Simulation summary

Crystal & Space group & System & Functional & Result \\
\hline
ThMo2O8 & P4/nnc & - & DFT-r2SCAN & bulk modulus 32 GPa \\
aluminum tantalate & Pbcn, No. 60 & interstitial helium & DFT-r2SCAN & binding energy of one added He atom -1.85 eV; volume that one added He atom takes up 3.2 Å³; change of the cell's net moment with one He atom added 0.00 μB \\